We ran rev-vdW-DF2//r²SCAN+rVV10 on the reaction H(g) → H(surface) on H-covered Mo(110) at a coverage of 10.7 H atoms/nm², starting from the clean surface (0.84 nm² cell) (remark: r2SCAN+rVV10 missed its lab check) and found that its average ΔE of reaction over the coverage range from zero to the present coverage is -3.14 eV.
When Mg on Ru's site at the intrinsic stacking fault on (111) in Ru (Fm-3m) is calculated with PBEsol on rescaled r²SCAN geometries (VASP) (remark: not checked against measurements; the reference site may not be converged), the segregation energy at the site closest to the fault plane (negative = bound) is 0.413 eV and the minimum segregation energy among sites near the fault, negative if attractive is -0.113 eV.